Computed values

With DFT (r2SCAN), we obtain for a neutral Ca vacancy in CaPtPdAl2 (P4/nmm) (40-atom cell, from the pure elements) a defect formation energy of 3.22 eV.
With DFT (PBEsol), we obtain for a neutral As monovacancy (V_As) (site 1 of 5) in B6As5Sb (Pm) (pure-element reservoirs, 48-atom supercell) a defect formation energy of 5.73 eV.
Calculations on a neutral Sc antisite on the Zn site (Sc_Zn) in ScPt2Zn3 (P6/mmm) (pure-element reservoirs, 36-atom supercell) with DFT (r2SCAN) yield a defect formation energy of -0.29 eV.
Calculations on a neutral Ti antisite on the Sc site (Ti_Sc) (next to 4 Hf and 8 Zr) in Sc2HfZr4Ti (P4/mmm) (pure-element reservoirs, 32-atom supercell) with SevenNet-0 (machine-learned potential) yield a defect formation energy of 0.24 eV.
With PET-OMat-S+D3(BJ) (machine-learned potential), we obtain for a neutral Ga monovacancy (V_Ga) (4-fold site) in KGa3 (F222) (24-atom simulation cell, K-rich chemical potentials) a defect formation energy of 0.71 eV.
Calculations on a neutral V-on-Ge antisite in V6IrGe (Pm-3) (32-atom cell, from the pure elements) with hybrid DFT (HSE06) (remark: doubtful: it includes the strain energy of another functional's geometry) yield a defect formation energy of 0.74 eV.
Calculations on a neutral Ge monovacancy (V_Ge) in Cs2Hg3Ge2S8 (P-1) (pure-element reservoirs, 30-atom supercell) with DFT (r2SCAN) yield a defect formation energy of 2.90 eV.
Calculations on a neutral Y antisite on the Sn site (Y_Sn) in La2YSn (P4/mmm) (pure-element reservoirs, 32-atom supercell) with PET-OMat-S (machine-learned potential) yield a defect formation energy of 2.50 eV.
With MACE-MPA-0 (machine-learned potential), we obtain for a neutral Au vacancy (next to 1 Au, 5 Hf and 4 Rh) in Hf2RhAu3 (P4mm) (24-atom cell, from the pure elements) a defect formation energy of 1.85 eV.
Calculations on a neutral Pd monovacancy (V_Pd) (next to 6 Au, 2 In and 4 Pd) in Pd6Au5In (Immm) (pure-element reservoirs, 36-atom supercell) with DFT (r2SCAN) yield a defect formation energy of 0.91 eV.
With LAK, we obtain for neutral interstitial N (N_i) in Ca3InN3 (Cmcm) (pure-element reservoirs, 28-atom supercell) (remark: doubtful: it includes the strain energy of another functional's geometry) a defect formation energy of 1.07 eV.
Calculations on a neutral Ti monovacancy (V_Ti) (14-fold site) in Ti5Ge3 (Fmmm) (32-atom simulation cell, Ti-rich chemical potentials) with MACE-MPA-0 (machine-learned potential) yield a defect formation energy of 1.99 eV.
Calculations on a neutral Zn antisite on the Al site (Zn_Al) in CaZn2AlSi (I-4m2) (pure-element reservoirs, 25-atom supercell) with hybrid DFT (HSE06) (remark: doubtful: it includes the strain energy of another functional's geometry) yield a defect formation energy of 0.08 eV.
With DFT (PBEsol), we obtain for neutral interstitial Ga (Ga_i) in GaAl5As4Sb2 (P2) (pure-element reservoirs, 24-atom supercell) a defect formation energy of 1.90 eV.
Calculations on a neutral La antisite on the Sr site (La_Sr) in SrLa2Ag (P4mm) (pure-element reservoirs, 32-atom supercell) with DFT (r2SCAN) yield a defect formation energy of 0.02 eV.
Calculations on a neutral S monovacancy (V_S) (site 1 of 4) in TiMo3S8 (Pmm2) (pure-element reservoirs, 24-atom supercell) with OFR2 (remark: doubtful: it includes the strain energy of another functional's geometry) yield a defect formation energy of 2.44 eV.